crystal	case	method	mean length of the stretching bonds [Å]
α-cristobalite SiO2(101) with 4.9 single silanols per nm²	band of the antisymmetric Ru-C stretch of CH bonded to two C and Ru (mixed with the skeletal bend at CH bonded to two C and Ru; one mode per cell) at the reacting site before the step O-Ru(C5H5)* + H2O → O-Ru(OH)* + CpH (earlier: RuCp2 binds at O-H and loses Cp as CpH), 1.6 nm² cell	DFT (PBEsol)	2.079